First-principles data

r2SCAN meta-GGA predicts that AuGaGe (F-43m, No. 216) has a CIELAB lightness L* of 87, an a* of -4, a CIELAB b* of -2 and a CIE 1976 a,b chroma of 4.
r2SCAN+rVV10 predicts that K6Na3GaP4 (P6_3/mmc, No. 194) has a P 3p-band center vs. VBM (occupied states) of -0.89 eV.
r2SCAN+rVV10 gives LaAg2Br5 (C2/c) a closest Ag–Br contact distance of 2.73 Å and a closest La–Br contact distance of 2.91 Å.
r2SCAN+rVV10 predicts that Tl3OsBr2Cl6 (C2/m, No. 12) has a V/N of 29.7 Å³/atom.
r2SCAN meta-GGA predicts that PdSi2 (Cmce, No. 64) has a dip position in the reflection spectrum of 700 nm and a reflectivity at the dip wavelength of 48 %.
r2SCAN meta-GGA predicts that PrY3S6 (P2_1/m, No. 11) has a ratio of bulk to shear moduli (K/G) of 2.12, a longitudinal sound velocity of 5.45 km s⁻¹, a speed of sound (transverse waves) of 2.93 km s⁻¹, a Debye-averaged speed of sound of 3.27 km s⁻¹, a Debye temp. of 338 K and a κ_min of 0.76 W/mK.
r2SCAN+rVV10 gives C8H12BGaIN4S2 (C2/m) an energy offset between the first and second valence bands of 0.15 eV.
r2SCAN+rVV10 predicts that C12H12N2O5 (P-1, No. 2) has an a-axis electron effective mass of 3.2 m_0, an electron effective mass at 10° from [01−1] of 21 m_0 and an electron effective mass at 17° from [1−1−1] of 35 m_0.